DFT results

Formula	Symmetry	Method	Result
Fr3LuP2O8	P-3m1	r²SCAN shifted to the HSE06 gap	n∞ 1.73; high-frequency relative permittivity 3.01; n at 589 nm 1.75; Δn (long-wavelength limit) 0.032; birefringence at a wavelength of 589 nm 0.034; V-number 62
V3Nb2Cu15S20	P-42m	r²SCAN shifted to the HSE06 gap	n∞ 2.61; high-frequency relative permittivity 6.80; n at 589 nm 2.91; Δn (long-wavelength limit) 0.003; birefringence at a wavelength of 589 nm 0.008; threshold energy for direct absorption of 1 per micrometer 2.57 eV
C10H10F2N2O4	P21	r²SCAN+rVV10 shifted to the HSE06 gap	n∞ 1.66; high-frequency relative permittivity 2.75; n at 589 nm 1.69; Δn (long-wavelength limit) 0.271; birefringence at a wavelength of 589 nm 0.303; V-number 35
Ra3As2O8	R-3m	r²SCAN shifted to the HSE06 gap	n∞ 1.80; high-frequency relative permittivity 3.24; n at 589 nm 1.82; Δn (long-wavelength limit) 0.006; birefringence at a wavelength of 589 nm 0.006; V-number 56
NbSe2ICl	P-1	r²SCAN+rVV10 shifted to the HSE06 gap	n∞ 2.66; high-frequency relative permittivity 7.10; n at 589 nm 2.96; Δn (long-wavelength limit) 0.285; birefringence at a wavelength of 589 nm 0.410; threshold energy for direct absorption of 1 per micrometer 2.00 eV
Mg2BaCsF7	P4/mmm	r²SCAN shifted to the HSE06 gap	n∞ 1.47; high-frequency relative permittivity 2.15; n at 589 nm 1.47; Δn (long-wavelength limit) 0.007; birefringence at a wavelength of 589 nm 0.008; V-number 97
K8P2Po	Immm	r²SCAN+rVV10 shifted to the HSE06 gap	n∞ 2.34; high-frequency relative permittivity 5.48; n at 589 nm 2.59; Δn (long-wavelength limit) 0.051; birefringence at a wavelength of 589 nm 0.186; threshold energy for direct absorption of 1 per micrometer 1.29 eV
BeSb2F12	P1	r²SCAN+rVV10 shifted to the HSE06 gap	n∞ 1.47; high-frequency relative permittivity 2.15; n at 589 nm 1.47; Δn (long-wavelength limit) 0.010; birefringence at a wavelength of 589 nm 0.010; V-number 81
K2Co2PtO6	C2/m	r²SCAN+U shifted to the HSE06 gap	n∞ 2.15; high-frequency relative permittivity 4.60; n at 589 nm 2.23; Δn (long-wavelength limit) 0.280; birefringence at a wavelength of 589 nm 0.322; V-number 19
ZnBeGe2As4	I-42m	r²SCAN shifted to the HSE06 gap	n∞ 3.50; high-frequency relative permittivity 12.3; n at 589 nm 4.00; Δn (long-wavelength limit) 0.053; birefringence at a wavelength of 589 nm 0.210; threshold energy for direct absorption of 1 per micrometer 0.81 eV
FeSb3P6O24	R3	r²SCAN+U shifted to the HSE06 gap	n∞ 1.66; high-frequency relative permittivity 2.75; n at 589 nm 1.68; Δn (long-wavelength limit) 0.011; birefringence at a wavelength of 589 nm 0.013; V-number 46
K4Cu3H2As4O16	P21/c	r²SCAN shifted to the HSE06 gap	n∞ 1.69; high-frequency relative permittivity 2.85; n at 589 nm 1.71; Δn (long-wavelength limit) 0.042; birefringence at a wavelength of 589 nm 0.049; V-number 34